Simulation summary

Within r2SCAN molecular dynamics, a primary B recoil in boron nitride (BN) (h-BN structure, bonded to 3 N, 192-atom cell, 0 K, r2SCAN+rVV10 lattice parameters, PKA direction [1 -0.49 -0.51 -0.02] in four-index notation, 31° off-bond, 0.1 Å impact parameter on the B atom 2.5 Å ahead) (remark: not checked against measurements; from the kinematics of one head-on collision with a free atom) is found to have a threshold Xe ion energy for any lasting displacement damage of 229 eV and a threshold electron energy for any lasting knock-on damage of 254 keV.
A primary O recoil in disilicon dinitride oxide (Si₂N₂O) (sinoite, lattice axes ordered c < b < a, site with 2 bonds to Si, 200-atom cell, 0 K, primary knock-on directed roughly 3° off [001], 79° from the nearest bond direction, line passing 0.2 Å from the O atom 4.8 Å ahead) was studied in r2SCAN molecular dynamics (remark: this method missed its lab check in oxides; may be off, as a trajectory didn't conserve energy well; from the kinematics of one head-on collision with a free atom), where its threshold Xe ion energy for any lasting displacement damage equals 42.3 eV and its threshold electron energy for any lasting knock-on damage equals 108 keV.